First-principles data

monoclinic Al2Ba2S5 (space group C2/c, monoclinic) was studied in r²SCAN+rVV10, where its average Bader volume of Ba equals 26.9 Å3, its average Bader volume of Al equals 5.0 Å3 and its average Bader volume of S equals 33.3 Å3.
Within r²SCAN+rVV10, hexagonal CuY6Sb2 (space group P-62m, hexagonal) is found to have an average Bader volume of Y of 20.8 Å3, an average Bader volume of Cu of 35.0 Å3 and an average Bader volume of Sb of 42.4 Å3.
tetragonal TlLi2PSe4 (space group I-42m, tetragonal) was studied in r²SCAN+rVV10, where its average Bader volume of Li equals 4.2 Å3, its average Bader volume of Tl equals 28.9 Å3, its average Bader volume of P equals 14.8 Å3 and its average Bader volume of Se equals 35.4 Å3.
Within r2SCAN, Ti2Nb10InSn3 (space group Pmmm) is found to have an average Bader volume of Ti of 13.3 Å3, an average Bader volume of Nb of 17.9 Å3, an average Bader volume of In of 22.6 Å3 and an average Bader volume of Sn of 22.9 Å3.
monoclinic Au7Ca3Si4 (space group C2/m, monoclinic) was studied in r2SCAN, where its average Bader volume of Ca equals 13.0 Å3, its average Bader volume of Au equals 23.6 Å3 and its average Bader volume of Si equals 15.8 Å3.
Within r2SCAN, hexagonal Zn3Mg (space group P63/mmc, hexagonal) is found to have an average Bader volume of Mg of 6.3 Å3 and an average Bader volume of Zn of 19.4 Å3.
Within r2SCAN, rhombohedral Sr7SnB6O18 (space group R-3, rhombohedral) is found to have an average Bader volume of Sr of 16.7 Å3, an average Bader volume of Sn of 9.9 Å3, an average Bader volume of B of 1.6 Å3 and an average Bader volume of O of 15.5 Å3.
triclinic K2Cl3F6 (space group P-1, triclinic) was studied in r2SCAN, where its average Bader volume of K equals 19.5 Å3, its average Bader volume of Cl equals 23.5 Å3 and its average Bader volume of F equals 15.3 Å3.
hexagonal Mn6ScP4 (space group P-6m2, hexagonal) was studied in r2SCAN, where its average Bader volume of Sc equals 10.4 Å3, its average Bader volume of Mn equals 10.7 Å3 and its average Bader volume of P equals 17.1 Å3.
monoclinic Y6SiAs2Te3 (space group C2/m, monoclinic) was studied in r²SCAN+rVV10, where its average Bader volume of Y equals 16.4 Å3, its average Bader volume of Si equals 35.0 Å3, its average Bader volume of As equals 34.2 Å3 and its average Bader volume of Te equals 40.1 Å3.
rhombohedral Ga2Co3Nb2 (space group R3m, rhombohedral) was studied in r2SCAN, where its average Bader volume of Nb equals 14.0 Å3, its average Bader volume of Co equals 13.6 Å3 and its average Bader volume of Ga equals 14.5 Å3.
Within r2SCAN, Ti2PdZn5 (space group I4/mmm) is found to have an average Bader volume of Ti of 12.2 Å3, an average Bader volume of Pd of 17.9 Å3 and an average Bader volume of Zn of 14.9 Å3.
Within r2SCAN, cubic YF3 (space group Pm-3m, cubic) is found to have an average Bader volume of Y of 12.6 Å3 and an average Bader volume of F of 18.5 Å3.
tetragonal Ag2La2Ca (space group P4/mbm, tetragonal) was studied in r2SCAN, where its average Bader volume of Ca equals 19.7 Å3, its average Bader volume of La equals 28.9 Å3 and its average Bader volume of Ag equals 35.8 Å3.
orthorhombic Ga3Pd4La2 (space group Cmce, orthorhombic) was studied in r2SCAN, where its average Bader volume of La equals 21.2 Å3, its average Bader volume of Pd equals 20.7 Å3 and its average Bader volume of Ga equals 15.9 Å3.
Within r2SCAN, Ac2HgF8 (space group C2/m) is found to have an average Bader volume of Hg of 17.5 Å3, an average Bader volume of Ac of 19.8 Å3 and an average Bader volume of F of 12.9 Å3.